Calculated properties

r2SCAN meta-GGA predicts that a Zn atom (with a share of the trapped electrons; neighbours O at 1.93 and 2.05 Å; nearest metal Zn at 2.37 Å; 1.65 Å from the defect) at an O vacancy with one H 3.2 Å away (charge -1; as H on metal; the missing O was bonded to 4 Zn; the metals nearest to the vacant site are Zn at 1.5 Å, Zn at 1.6 Å, Zn at 2.0 Å, Zn at 2.7 Å and Zn at 3.2 Å) in amorphous In-Zn oxide (In:Zn = 1:3) (remark: a learned potential made the glass; it may ionize in a larger cell; metals trap two of the electrons, and in HSE06 such forms are almost never as stable as charge +1) has a Δns in the atomic sphere relative to the same atom without the defect of 0.13.
r2SCAN meta-GGA predicts that an In atom (with a share of the trapped electrons; neighbours O at 2.14, 2.15 and 2.22 Å; nearest metal Zn at 2.69 Å; 3.23 Å from the defect) at an O vacancy holding one H (charge -1; as H on metal; the missing O was bonded to 2 In and 2 Zn; nearest metals Zn at 2.1 Å, Zn at 2.2 Å, In at 2.5 Å, In at 2.5 Å and In at 3.2 Å) in amorphous In-Zn-O with In:Zn = 2:1 (remark: a learned potential made the glass; the structure isn't a minimum in HSE06; it may ionize in a larger cell; metals trap two of the electrons, and in HSE06 such forms are almost never as stable as charge +1; includes a lasting rearrangement of the glass) has a Δns in the atomic sphere relative to the same atom without the defect of 0.27.
r2SCAN meta-GGA gives an In atom (with a share of the trapped electrons; neighbours O at 2.09, 2.16, 2.27 and 2.50 Å; nearest metal In at 2.92 Å; 1.61 Å from the defect) at an O vacancy holding one H (charge -1; as H on metal; the missing O was bonded to 2 In and 2 Ga; nearest metals In at 1.6 Å, In at 2.1 Å, Ga at 2.2 Å, Ga at 2.3 Å and Zn at 3.4 Å) in amorphous oxide with a metal composition of In:Ga:Zn = 2:3:1 (remark: a learned potential made the glass; metals trap two of the electrons, and in HSE06 such forms are almost never as stable as charge +1) a Δns in the atomic sphere relative to the same atom without the defect of 0.11.
r2SCAN meta-GGA gives an In atom (with a share of the trapped electrons; neighbours O at 2.14, 2.17 and 2.18 Å; H at 2.08 Å; nearest metal In at 2.85 Å; 1.69 Å from the defect) at an O vacancy holding one H (charge -1; as H on metal; the missing O was bonded to 3 In; nearest metals In at 1.7 Å, In at 1.9 Å, In at 2.2 Å, In at 3.3 Å and In at 3.7 Å) in In2O3 in the amorphous state (remark: a learned potential made the glass; the structure isn't a minimum in HSE06; it may ionize in a larger cell; metals trap two of the electrons, and in HSE06 such forms are almost never as stable as charge +1) a Δns in the atomic sphere relative to the same atom without the defect of 0.11.
r2SCAN meta-GGA predicts that a Ga atom (with a share of the trapped electrons; neighbours O at 1.88 and 1.89 Å; nearest metal Ga at 2.59 Å; 4.17 Å from the defect) at interstitial H (charge -1; as a hydroxyl; nearest metals Ga at 2.2 Å, Ga at 2.2 Å, Zn at 2.4 Å, Ga at 2.9 Å and Ga at 3.1 Å) in amorphous Ga-Zn-O with Ga:Zn = 2:1 (remark: a learned potential made the glass; metals trap two of the electrons) has a Δns in the atomic sphere relative to the same atom without the defect of 0.23.
r2SCAN meta-GGA gives a Zn atom (with a share of the trapped electrons; neighbours O at 1.93, 1.95 and 1.98 Å; nearest metal Ga at 2.47 Å; 1.49 Å from the defect) at an O vacancy (charge 0; the missing O was bonded to 2 Ga and 1 Zn; nearest metals Zn at 1.5 Å, Ga at 1.8 Å, Ga at 2.1 Å, Zn at 3.1 Å and Zn at 3.3 Å) in amorphous oxide with a metal composition of In:Ga:Zn = 1:1:2 (remark: a learned potential made the glass; includes a lasting rearrangement of the glass) a Δns in the atomic sphere relative to the same atom without the defect of 0.07.
r2SCAN meta-GGA predicts that a Ga atom (with a share of the trapped electrons; neighbours O at 1.87, 1.88 and 1.91 Å; nearest metal Ga at 2.50 Å; 1.5 Å from the defect) at an O vacancy (charge 0; the missing O was bonded to 3 Ga; nearest metals Ga at 1.5 Å, Ga at 1.6 Å, Ga at 2.1 Å, Ga at 3.2 Å and Ga at 3.4 Å) in amorphous Ga2O3 (remark: a learned potential made the glass) has a Δns in the atomic sphere relative to the same atom without the defect of 0.08.
r2SCAN meta-GGA gives a Zn atom (with a share of the trapped electrons; neighbours O at 1.97, 2.06 and 2.23 Å; nearest metal Ga at 2.57 Å; 3.48 Å from the defect) at an O vacancy holding one H (charge -1; as H on metal; the missing O was bonded to 1 Ga and 3 Zn; nearest metals Zn at 1.8 Å, Zn at 1.9 Å, Ga at 2.3 Å, Zn at 2.4 Å and Zn at 3.3 Å) in amorphous Ga-Zn-O with Ga:Zn = 1:2 (remark: a learned potential made the glass; metals trap two of the electrons, and in HSE06 such forms are almost never as stable as charge +1; includes a lasting rearrangement of the glass) a Δns in the atomic sphere relative to the same atom without the defect of 0.05.
r2SCAN meta-GGA predicts that a Zn atom (with a share of the trapped electrons; neighbours O at 1.96, 1.99 and 2.04 Å; nearest metal Ga at 2.39 Å; 4.61 Å from the defect) at an O vacancy holding one H (charge -1; as H on metal; the missing O was bonded to 1 In, 1 Ga and 2 Zn; nearest metals Zn at 1.9 Å, Zn at 2.0 Å, Ga at 2.2 Å, In at 2.2 Å and Ga at 3.4 Å) in amorphous oxide with a metal composition of In:Ga:Zn = 1:4:1 (remark: a learned potential made the glass; metals trap two of the electrons, and in HSE06 such forms are almost never as stable as charge +1; includes a lasting rearrangement of the glass) has a Δns in the atomic sphere relative to the same atom without the defect of 0.05.
r2SCAN meta-GGA predicts that a Ga atom (with a share of the trapped electrons; neighbours O at 1.85, 1.89 and 1.91 Å; nearest metal Ga at 2.39 Å; 1.63 Å from the defect) at an O vacancy holding one H (charge -1; as H on metal; the missing O was bonded to 1 In and 2 Ga; nearest metals Ga at 1.4 Å, Ga at 1.6 Å, In at 2.4 Å, Ga at 2.9 Å and Ga at 3.4 Å) in amorphous In-Ga oxide (In:Ga = 1:5) (remark: a learned potential made the glass; metals trap two of the electrons, and in HSE06 such forms are almost never as stable as charge +1) has a Δns in the atomic sphere relative to the same atom without the defect of 0.12.